DFT results

- rhombohedral bismuth selenide, point defect C_Se, Wyckoff position 6c, coordinated by 3 Bi at an average distance of 2.85 Å: DD-RSH-CAM (remark: this charge state isn't settled) closest carbon–bismuth distance, charge state -1 2.31 Å, C off-site displacement, q = -1 0.68 Å, closest carbon–bismuth distance, charge state -2 2.22 Å, C off-site displacement, q = -2 0.55 Å
- gas-phase abstraction Ru(cod)(CO)3 + CH3 → Ru(cyclo[CH2CH2CHCHCH2CHCHCH])(CO)3 + CH4, cod: 1,5-cyclooctadiene: ωB97X-D3(BJ) change in entropy from reactants to products at 298 K and 1 bar -0.1 J/(mol K), ΣZPE(products) − ΣZPE(reactants) 3.4 kJ/mol
- monoclinic hafnium oxide, V_O–V_Hf pair, 3-fold Hf-coordinated O site, mean distance 2.08 Å, total magnetic moment 0 μB for q = -2 and 1 μB for q = -3, metastable configuration for q = -3: DD-r2SCAN (remark: the host also self-traps holes; such values missed their lab check) spectral width of the emission at T = 0 K (h⁺ capture, initial q = -3) 0.55 eV
- CuAu-type GaInAs₂, point defect Ag_Ga, chemically ordered alloy, most stable configuration at every charge state: DFT-HSE06 (remark: the spin is unsure; not checked against measurements) (-1/0) level relative to the valence band maximum 0.14 eV, linear pressure coefficient of ε(0/-1) − E_VBM 6 meV/GPa, ∂(E_CBM − ε(0/-1))/∂P 98 meV/GPa
- amorphous In-Zn mixed oxide with a molar In-to-Zn ratio of 1:2, Zn atom (bonded to 4 O; 3.92 Å from the defect) at an O vacancy (charge +2; the missing O was bonded to 4 Zn; nearest metals Zn at 2.0 Å, Zn at 2.1 Å, Zn at 2.3 Å, Zn at 2.5 Å and Zn at 3.5 Å): LAK on r2SCAN geometries (remark: such values missed their lab check; a learned potential made the glass; includes a lasting rearrangement of the glass) C_Q(⁶⁷Zn) 19.5 MHz
- clean Mo(110), C atom (bonded to 3 H and C; one of 2 alike) of intact adsorbed SiH3(NEt2), adsorption density 0.89 nm⁻²: r2SCAN on r2SCAN+rVV10 geometries (remark: at best metastable, as a reacted form is lower) Bader charge on C in the ground state -0.02 e, difference between the highest and lowest initial-state C 1s shifts of like atoms 0.15 eV
- bare TiN (100) substrate, surface Ti atom (bonded to 5 N, and to O of the adsorbate; 0.1 Å below the adsorbate-free surface's top heavy atom; one of 4 alike) beside the adsorbed product of the step CCTBA → CO* + C11H10Co2O5* (CCTBA dissociates at its Co-C bond), adsorption density 0.86 nm⁻²: r2SCAN+rVV10 (remark: the product may have lower forms) minimum bond distance r_min(Ti–N) 2.08 Å, d_max(Ti–N) 2.14 Å, titanium–oxygen bond distance to the adsorbate 2.08 Å
- β-silicon nitride, Ge_Si–C_Si pair, total magnetization (μB): 0 for q = -2, 1 for q = -3, metastable minimum for q = -2: DFT-HSE06 (remark: one charge is never the lowest (negative U); such values missed their lab check) E_rel (q = -2, from the q = -3 geometry) 1.58 eV
- W (space group Pm-3n), P trapped at a vacancy, the lowest of the inequivalent W sites, P next to 10 W: PBEsol on rescaled r2SCAN geometries (remark: not checked against measurements) E_b of interstitial P to the vacancy (no ZPE, E_b > 0 for attraction) 6.84 eV, P–vacancy binding energy (relative to interstitial P, positive for attraction, with r2SCAN ZPE correction) 6.88 eV
- one K atom on free-standing monolayer 1H-WS2 with two neighbouring empty S columns, where it lands: r2SCAN+rVV10 shortest K-S distance 3.41 Å
- wurtzite AlN with Mg on 8.33% of the cation sites and Hf on 8.33% of the cation sites, (0001) film at 0% biaxial strain, one quasi-random Al40Mg4Hf4N48 cell, uniform polarization reversal through the layered hexagonal structure: HSE06 on r2SCAN+rVV10 geometries calculated band gap (at the transition state) 3.1 eV
- reaction Ru(CH3)Cp(CO)2* → RuCp(CO)2* + CH3* on Ru(0001) precovered with 10.1 H per nm², surface cell area 1.59 nm²: RPBE//rev-vdW-DF2 (remark: the search may have missed a lower arrangement of the layer) E_a from the adsorbed reactant 0.54 eV, E_TS relative to the gas-phase reactant 0.49 eV, ΔΔE_TS (covered − clean, each vs. gas phase) 0.48 eV